{"formula": "one Pb atom on an unsupported 1H-MoS₂ monolayer in which a single Mo is replaced with Re", "case": "TS for passing through the sheet", "xc": "r2SCAN+rVV10", "d_min(Pb–Mo) [Å]": 2.85, "ΔE_def(sheet) [eV]": 7.98}